DFT results

r2SCAN predicts that AsGeLa4Se2 (P2/m) has an enthalpy of formation of -1.92 eV/atom.
HSE06 predicts that BaZrAs2 (P63/mmc) (remark: doubtful: it includes the strain energy of another functional's geometry) has an enthalpy of formation of -1.30 eV/atom.
BEEF-vdW gives Al2LaNi4 (I4/mmm) an enthalpy of formation of -0.50 eV/atom.
WC gives Zr6AlGaP (P-6) (remark: doubtful: it includes the strain energy of another functional's geometry) an enthalpy of formation of -0.69 eV/atom.
HSE06 gives Cu5Pt (P2/m) an enthalpy of formation of -0.11 eV/atom.
r2SCAN predicts that F2O3Sr2Ti (P4/nmm) has an enthalpy of formation of -3.70 eV/atom.
r2SCAN predicts that Ni3ScSi2 (P6/mmm) has an enthalpy of formation of -0.71 eV/atom.
vdW-DF-cx gives GeMgTe2 (P4/mmm) an enthalpy of formation of -0.52 eV/atom.
SevenNet-0 (machine-learned potential) gives Cu4GeLa2Sb3 (P-4m2) an enthalpy of formation of -0.58 eV/atom.
PBEsol predicts that AgCsO2 (Pmmm) has an enthalpy of formation of -0.67 eV/atom.
PET-OMat-S (machine-learned potential) gives Ag3BiSe4 (I-42m) an enthalpy of formation of -0.09 eV/atom.
TM predicts that Ca2CuO4Sr (Cmmm) (remark: doubtful: it includes the strain energy of another functional's geometry) has an enthalpy of formation of -2.06 eV/atom.